First-principles data

BiSbTe3 (space group #10), Si-for-Bi substitution (Si_Bi), alloy with ordered site occupancies
functional: DFT-HSE06
d_min(Si–Te), q = +1: 2.53 angstrom
magnitude of the Si displacement from its lattice site for defect charge +1: 0.80 angstrom
d_min(Si–Te), q = -1: 2.75 angstrom
magnitude of the Si displacement from its lattice site for defect charge -1: 0.02 angstrom